Computed values

| Compound | Symmetry | Case | Method | Result |
|---|---|---|---|---|
| LaNi4Sb12 | Im-3 | - | r²SCAN | volume per atom 23.5 Å³ per atom |
| K2Au | I4/mcm | - | r²SCAN | resistivity–mean free path product along the worst axis 46.0 ×10⁻¹⁶ Ω m² |
| LiCrAsO | Pmma | - | r²SCAN | total magnetic moment per atom 0.51 μB/atom |
| SnSb3Se6 | P2_1/m | Mössbauer signal from 119Sn nuclei | r2SCAN+rVV10 | tin isomer shift referenced to SnO2 or CaSnO3 3.32 mm/s; Mössbauer quadrupole splitting of tin 0.36 mm/s; Sn-site V_zz -4.39 ×10²¹ V/m²; electric field gradient asymmetry η at the tin nucleus 0.00 |
| K2OsBr4Cl2 | C2/m | - | r2SCAN+rVV10 | average electron effective mass 8.50 m0 |
| RbTbSe2 | R-3m | - | r2SCAN+rVV10 | Rb 4p PDOS per atom integrated over occupied states 6.0; band center ε_4p − E_VBM of occupied Rb states -10.49 eV; Tb 5d PDOS per atom integrated over occupied states 1.8; Se 4p PDOS per atom integrated over occupied states 4.9; band center ε_4p − E_VBM of occupied Se states -1.53 eV |
| K4AuICl2 | P2/m | - | r2SCAN+rVV10 | average net Bader charge per K atom 0.83 e; average net Bader charge per Au atom -0.80 e; average net Bader charge per I atom -0.80 e; average net Bader charge per Cl atom -0.86 e |
| Ba2SrAlO | P4/mmm | - | r2SCAN+rVV10 | unscreened Drude plasma energy 1.91 eV; lowest principal unscreened plasma frequency 1.84 eV; lowest plasmon energy 6.79 eV; solar absorptivity of the opaque material 58 %; luminous transmittance T_lum for a 10 nm thin film 43 %; hyperbolic spectral bandwidth Δ(ħω) 0.00 eV |
| Tb2Hf2O5S2 | I4/mmm | - | r²SCAN | effective mass of conduction electrons within the a–b plane 0.38 m0; m_e* along c 31 m0 |
| BaPtAuBiSb | P21/m | - | r2SCAN+rVV10 | density of states at the Fermi level with spin-orbit coupling 0.29 per eV per atom |
| Ti3C2O | C2/m | - | r²SCAN | O-site V_zz -0.40 ×10²¹ V/m²; electric field gradient asymmetry η at the oxygen nucleus 0.28; O NQCC (absolute value) 0.246 MHz; highest nuclear quadrupole resonance frequency of oxygen 0.073 MHz |
| YNb2B6 | P6/mmm | - | r²SCAN | σ_abs/V for a small spherical nanoparticle in water at λ = 400–700 nm 16 μm²/μm³; σ_abs/V for a small spherical nanoparticle in water at λ = 700–1350 nm 6.8 μm²/μm³ |